Simulation summary

At the PBEsol level, CuO2Br [R-3m] shows a volume of 12.5 Å³/atom.
According to PBEsol+DMFT, layered perovskite Sr2RuO4 [I4/mmm] has a largest lasting moment of a d shell in the paramagnet of 0.852 μB and a largest instantaneous moment of a d shell of 1.736 μB.
According to AK13, neutral interstitial cadmium in Cd3Hg3S5Te [P3m1] (36 atoms/cell) has a theoretical widest gap near the Fermi level of 0.681 eV and a theoretical gap between filled and empty levels of 0.681 eV.
According to r²SCAN, Ti4MnCo5 [P4/mmm] (remark: without LO-TO splitting) has a highest zone-center phonon of 339 cm-1.